Q: What does HSE06 give for substitutional chromium on the titanium site in ZrTiMoCu [#216] (1 of 8 replaced) (remark: doubtful: it includes the strain energy of another functional's geometry)?
A: The substitution energy is 1.16 eV.

Task: estimate the PBEsol result for substitutional copper on the tin site in tin monoselenide [#87] (1 of 12 replaced).
Answer: substitution energy 1.13 eV

Task: estimate the r2SCAN result for substitutional titanium on the nickel site in 2H-barium nickelate [#194] (1 of 6 replaced).
Answer: substitution energy -6.57 eV

Task: estimate the BLYP result for Pd substituting for Mg in wolframite-type MgMoO4 [P2/c] (1 in 4) (remark: doubtful: it includes the strain energy of another functional's geometry).
Answer: substitution energy 6.34 eV

Task: estimate the r2SCAN result for substitutional magnesium on the lithium site in layered LiRhO2 (1 of 13 replaced).
Answer: substitution energy 0.29 eV

Task: estimate the r2SCAN+D3(BJ) result for substitutional lead on the indium site (site 2 of 5) in In5GaSe6 [#156] (1 of 20 replaced).
Answer: substitution energy 1.50 eV

Q: What does PET-OMat-S+D3(BJ) (machine-learned potential) give for substitutional bismuth on the titanium site in MgTiTa2O8 [#5] (1 of 4 replaced)?
A: The substitution energy is 6.84 eV.

Q: What does BLYP+D3 give for substitutional lead on the aluminum site in Ga2AlPAs2 [#5] (1 of 6 replaced) (remark: doubtful: it includes the strain energy of another functional's geometry)?
A: The substitution energy is 2.40 eV.

Task: estimate the HSE06 result for substitutional phosphorus on the tellurium site (site 1 of 6) in TiMo3Se2Te6 [#156] (1 of 18 replaced) (remark: doubtful: it includes the strain energy of another functional's geometry).
Answer: substitution energy 0.69 eV

Q: What does r2SCAN give for Al substituting for Ge in SnGeSi6 [P3m1] (1 in 4)?
A: The substitution energy is 0.49 eV.

Q: What does r2SCAN+SOC give for substitutional arsenic on the silicon site in Ir2Si [#62] (1 of 8 replaced) (remark: doubtful: it includes the strain energy of another functional's geometry)?
A: The substitution energy is 2.02 eV.

Q: What does PBEsol give for substitutional nickel on the iron site in Mn3FeAl4 [#123] (1 of 4 replaced)?
A: The substitution energy is -0.77 eV.

Q: What does rVV10 give for substitutional hafnium on the niobium site (site 3 of 3) in 4H-niobium diselenide (1 of 12 replaced)?
A: The substitution energy is -0.55 eV.

Q: What does WC give for Rh substituting for Ag in AgInTe2 [I-42d] (1 in 10) (remark: doubtful: it includes the strain energy of another functional's geometry)?
A: The substitution energy is 1.26 eV.

Q: What does r2SCAN give for Sn substituting for P (4-fold site) in MgP2 [Cmce] (1 in 24)?
A: The substitution energy is 1.86 eV.

Q: What does PET-OMAD-S (machine-learned potential) give for substitutional tin on the magnesium site (14-fold site) in Mg4Rh2AuCu [#166] (1 of 16 replaced)?
A: The substitution energy is -0.24 eV.

Task: estimate the r2SCAN+SOC result for Ti substituting for Hf (site 2 of 2) in Hf3Ta2NbC6 [P-3m1] (1 in 9) (remark: doubtful: it includes the strain energy of another functional's geometry).
Answer: substitution energy 0.30 eV

Q: What does r2SCAN give for substitutional zinc on the cadmium site in CdSnAsSb [#160] (1 of 7 replaced)?
A: The substitution energy is -0.13 eV.

Q: What does r2SCAN+SOC give for Hg substituting for Ga (12-fold site) in Ca3Zn2Ga9 [C2/m] (1 in 18)?
A: The substitution energy is -0.09 eV.

Task: estimate the r2SCAN result for substitutional germanium on the aluminum site in TaIrCoAl [#160] (1 of 8 replaced).
Answer: substitution energy 2.04 eV

Q: What does HSE06 give for substitutional vanadium on the zirconium site (site 1 of 2) in Zr2InAl [#119] (1 of 18 replaced)?
A: The substitution energy is 1.39 eV.

Task: estimate the r2SCAN+D3(BJ)-ATM result for substitutional indium on the copper site in 3R-cuprous aluminate (1 of 7 replaced).
Answer: substitution energy 0.88 eV

Q: What does r2SCAN+SOC give for Cd substituting for Ga (site 2 of 2) in InGa3As2Sb2 [C2] (1 in 12) (remark: doubtful: it includes the strain energy of another functional's geometry)?
A: The substitution energy is 0.72 eV.

Q: What does PBEsol give for Ni substituting for Pd (site 3 of 3) in Pt3Pd5 [R-3m] (1 in 20)?
A: The substitution energy is 0.09 eV.